formula; symmetry; system; method; remark; ΔE_sub [eV]
Ge₅Si; P3m1, #156; substitutional In impurity at the Si site (InSi), substituted fraction x = 1/4; revPBE; doubtful: it includes the strain energy of another functional's geometry; 0.59
TiSiO4; C2; Hf substituting for Ti, 1 in 6; r²SCAN; doubtful: it includes the strain energy of another functional's geometry; -0.80
Si₅C₃; Pm, #6; substitutional Bi impurity at the Si site (BiSi) (site 4 of 5), substituted fraction x = 1/20; LDA; -; 3.94
TiNb₂N₃; P2₁/m, #11; substitutional vanadium impurity at the Ti site, substituted fraction x = 1/4; r2SCAN+D3(BJ); doubtful: it includes the strain energy of another functional's geometry; 1.35
SrCaZr2Al8; R3m; Ti substituting for Zr (next to 12 Al, 1 Ca and 3 Zr), 1 in 8; r²SCAN; -; 0.87
CdZn₂O₃; Imm2, #44; substitutional Cu impurity at the Zn site (CuZn), substituted fraction x = 1/10; MACE-MPA-0 (machine-learned potential); -; 2.32
α-germanium(II) telluride; -; substitutional As impurity at the Te site (AsTe), +1% (0001) epitaxial strain, dopant fraction 1/16; PBEsol; -; 0.62
2H β-gallium monoselenide; -; substitutional I impurity at the Se site (ISe), +2.4% (0001) epitaxial strain, dopant fraction 1/16; PBE+D3(BJ); doubtful; 0.93
PdIn; R-3m; Sn substituting for In, 1 in 16; PBEsol; -; 0.09
Ta₂TiC₃; P3̄m1, #164; substitutional N impurity at the C site (NC) (next to 3 Ta and 3 Ti), substituted fraction x = 1/12; PBE; -; -1.14
ordered InP₀.₅As₀.₅; Pmn2₁, #31; substitutional Se impurity at the As site (SeAs), substituted fraction x = 1/8; AM05; doubtful: it includes the strain energy of another functional's geometry; -0.18
Ge₂Si; Imma, #74; substitutional Bi impurity at the Ge site (BiGe) (next to 4 Ge), substituted fraction x = 1/20; PBE; doubtful: it includes the strain energy of another functional's geometry; 1.33
NbSiC₂; P3m1, #156; substitutional P impurity at the C site (PC) (site 5 of 6), substituted fraction x = 1/18; PET-MAD-S 1.6 (machine-learned potential); -; 0.22
TaSSe; -; substitutional As impurity at the S site (AsS) in a sheet, substituted fraction x = 1/12; PET-OMAD-S (machine-learned potential); -; 1.60
SnSi₂O₆; C2, #5; substitutional N impurity at the O site (NO) (site 2 of 3), substituted fraction x = 1/24; PBEsol; -; 5.08
Rb₅CuSe₃; P31m, #157; substitutional Te impurity at the Se site (TeSe), substituted fraction x = 1/9; PET-OMat-S (machine-learned potential); -; 0.18
α-calcium difluoride; -; substitutional O impurity at the F site (OF), substituted fraction x = 1/32; PBEsol; -; 4.61
CdGeP2; R3m; In substituting for Ge, 1 in 7; PBEsol; -; -0.59
Ga₅Al₂PAs₆; Cm, #8; substitutional Sb impurity at the As site (SbAs) (site 5 of 6), substituted fraction x = 1/18; PBE; doubtful: it includes the strain energy of another functional's geometry; 0.57
Cr₃Co₃Ir₂; P6̄m2, #187; substitutional Mo impurity at the Co site (MoCo), substituted fraction x = 1/9; RPBE; doubtful: it includes the strain energy of another functional's geometry; 0.04
LuGaAl₂O₆; R3, #146; substitutional Si impurity at the Ga site (SiGa), substituted fraction x = 1/4; PBE; -; 0.96
ordered Ge₀.₂₅Si₀.₇₅O₂; Cmmm, #65; substitutional Ga impurity at the Si site (GaSi) (site 2 of 2), substituted fraction x = 1/6; PBE; -; 4.04
Ga₄Al₂P₃As₃; P3m1, #156; substitutional Ge impurity at the P site (GeP) (site 3 of 3), substituted fraction x = 1/9; r²SCAN; -; 1.87
ordered Ta₀.₅Nb₀.₅C; R3̄m, #166; substitutional vanadium impurity at the Nb site, substituted fraction x = 1/7; rev-vdW-DF2; doubtful: it includes the strain energy of another functional's geometry; 0.45